Calculations on YTaO4 (P-4m2) with GGA-PBEsol yield a computed energy band gap of 2.37 eV. As measured, YTaO4 (phase not stated) has an optical gap of 5.0 eV (luminescence excitation spectrum).
Calculations on MgZn4S4Se (R3m) with GGA-PBE yield a computed minimum direct band gap of 1.705 eV.
Calculations on Na12Au2CuAgO8 (Amm2) with GGA-PBE yield a lattice constant a of 4.627 Å, a length of lattice vector b of 13.71 Å, a lattice parameter c of 13.85 Å, a calculated density of 3.662 g/cm^3, a mean distance to the closest neighbouring atom of 2.145 Å and a shortest O–neighbor distance in the first coordination shell of 1.816 Å.
Calculations on chalcopyrite CdSiAs2 with r²SCAN (remark: without LO-TO splitting) yield a highest phonon wavenumber at q = 0 (without LO–TO splitting) of 386 cm^-1.
Calculations on LaYAl2O6 (P-3m1) (on the lattice of LaScAl2O6) with SCAN yield a directionally averaged hole effective mass (harmonic mean) of 1.737 mₑ.
With CHGNet 0.3.0 (machine-learned potential), we obtain for VRuO4 (Cmmm) (+1.2% uniaxial strain along [001]) (remark: doubtful: it relaxed to a cell whose proportions differ from the given one's by over 8%) a ΔE vs. the undeformed cell of 0.896 meV/atom and an axial stress under uniaxial loading (tensile positive) of 2.294 GPa.
Calculations on GeSiN2O (Cc) (biaxially strained by -1.5% in the (001) plane) with GGA-PBE yield a conduction-band effective mass of 0.43 mₑ.
With GGA-PBEsol, we obtain for K2BiNbO6 (Fm-3m) (remark: without LO-TO splitting) a highest phonon wavenumber at q = 0 (without LO–TO splitting) of 801 cm^-1.
With GGA-PBE, we obtain for VB2 (P6/mmm) (on the lattice of TaB2) an average DOS within approximately ±0.2 eV of the Fermi level of 0.625 states/eV per atom, an average v_F of 3.626 10⁵ m/s, a Voigt–Reuss–Hill shear modulus of 139.2 GPa, an E_VRH of 313.0 GPa, a second-order elastic constant C11 of 434.9 GPa and a second-order elastic constant C12 of 38.74 GPa. Measurements on unstrained VB2 (P6/mmm) find a Young's modulus of 510 GPa.
With GFN1-xTB (tight binding), we obtain for WMo3S8 (P-6m2) (remark: doubtful: it relaxed to a cell whose proportions differ from the given one's by over 8%) a bulk modulus B_0 of 56 GPa.
With PET-OMat-S+D3(BJ) (machine-learned potential), we obtain for alpha-Mg3Bi2 (P-3m1) a ΔH_f of -0.17 eV/atom. Experimentally, it has a formation enthalpy of -132 kJ/mol, or -0.273 eV/atom (298 K, Knudsen effusion mass spectrometry).
Calculations on MgSnSb2 (R3m) (on the lattice of MgSnBi2) with DFT-LDA yield a computed energy band gap of 0.00 eV.
Calculations on TiMo2 (P-3m1) with MACE-MPA-0 (machine-learned potential) yield a second-order elastic constant C44 of 99.24 GPa, a Poisson's ratio (Voigt–Reuss–Hill average) of 0.343, a longitudinal sound velocity v_l (polycrystalline) of 6.066 km/s, a v_t (polycrystal) of 2.963 km/s and a Debye temperature derived from elastic moduli of 394.5 K.
With MACE-MPA-0 (machine-learned potential), we obtain for SrMnIn2 (I4/mmm) (remark: not the ground state) a Voigt–Reuss–Hill shear modulus of 17.01 GPa, an E_VRH of 43.32 GPa, a second-order elastic constant C11 of 69.66 GPa, a second-order elastic constant C12 of 17.56 GPa, a second-order elastic constant C13 of 26.08 GPa and a second-order elastic constant C33 of 30.15 GPa.
With GGA-PBEsol, we obtain for HfZr2N3 (C2/m) (strained +6.75% in shear between [100] and [010]) an average DOS within approximately ±0.4 eV of the Fermi level of 0.308 states/eV per atom, a ΔE vs. the undeformed cell of 27.19 meV/atom and a shear stress of 11.06 GPa.
Calculations on SrZrO2Br2 (P4mm) with PBE+D3(BJ) yield a ΔH_f of -2.71 eV/atom.